rhombohedral Ba₃Pd₇Ga₂ (#166); r2SCAN; ε2 at 3 eV excluding the intraband (Drude) term 11; ε2 at 5 eV excluding the intraband (Drude) term 6.1
Ca2Pt3Si5 (Ibam); r2SCAN; ε2 at 0.5 eV excluding the intraband (Drude) term 85; ε2 at 0.75 eV excluding the intraband (Drude) term 46; ε2 at 1 eV excluding the intraband (Drude) term 32; ε2 at 1.25 eV excluding the intraband (Drude) term 26; ε2 at 1.5 eV excluding the intraband (Drude) term 18; ε2 at 2 eV excluding the intraband (Drude) term 12
tetragonal Ca₂Pd₂AgIn₅ (#127); r2SCAN; ε2 at 3 eV excluding the intraband (Drude) term 6.8; ε2 at 5 eV excluding the intraband (Drude) term 5.2
Na2PdCl5 (Cmcm); r2SCAN+rVV10; ε2 at 3 eV excluding the intraband (Drude) term 3.1; ε2 at 5 eV excluding the intraband (Drude) term 2.1
orthorhombic MnFeZn₂ (#65); r2SCAN; ε2 at 0.5 eV excluding the intraband (Drude) term 45; ε2 at 0.75 eV excluding the intraband (Drude) term 31; ε2 at 1 eV excluding the intraband (Drude) term 24; ε2 at 1.25 eV excluding the intraband (Drude) term 21; ε2 at 1.5 eV excluding the intraband (Drude) term 17; ε2 at 2 eV excluding the intraband (Drude) term 14
La2Zn5Si3 (P-4m2); r2SCAN; ε2 at 3 eV excluding the intraband (Drude) term 14; ε2 at 5 eV excluding the intraband (Drude) term 7.7
monoclinic Zn₂In₂F₇ (#12); r2SCAN; ε2 at 3 eV excluding the intraband (Drude) term 1.7; ε2 at 5 eV excluding the intraband (Drude) term 3.1
Y8P3NS3 (R-3m); r2SCAN; ε2 at 3 eV excluding the intraband (Drude) term 6.9; ε2 at 5 eV excluding the intraband (Drude) term 6.0
tetragonal NiRh₃In₄ (#139); r2SCAN; ε2 at 0.5 eV excluding the intraband (Drude) term 47; ε2 at 0.75 eV excluding the intraband (Drude) term 20; ε2 at 1 eV excluding the intraband (Drude) term 15; ε2 at 1.25 eV excluding the intraband (Drude) term 14; ε2 at 1.5 eV excluding the intraband (Drude) term 14; ε2 at 2 eV excluding the intraband (Drude) term 12
rhombohedral Ca₂RhGa₃ (#166); r2SCAN; ε2 at 3 eV excluding the intraband (Drude) term 11; ε2 at 5 eV excluding the intraband (Drude) term 6.5
monoclinic HfZr₄O (#15); r2SCAN; ε2 at 0.5 eV excluding the intraband (Drude) term 63; ε2 at 0.75 eV excluding the intraband (Drude) term 50; ε2 at 1 eV excluding the intraband (Drude) term 39; ε2 at 1.25 eV excluding the intraband (Drude) term 31; ε2 at 1.5 eV excluding the intraband (Drude) term 26; ε2 at 2 eV excluding the intraband (Drude) term 24
monoclinic ScHf₅P₆ (#12); r2SCAN; ε2 at 3 eV excluding the intraband (Drude) term 9.2; ε2 at 5 eV excluding the intraband (Drude) term 10